Calculated properties

| compound | theory | shortest O-W distance (adsorbate O, surface W) [Å] | shortest C-W distance (adsorbate C, surface W) [Å] | maximum O-C bond length within the adsorbate [Å] | carbon–hydrogen bond length in the adsorbate [Å] | oxygen–hydrogen bond length in the adsorbate [Å] |
|---|---|---|---|---|---|---|
| W(110) with adsorbed HCOOH | rev-vdW-DF2 | 2.13 | 2.20 | 1.47 | 1.10 | 0.98 |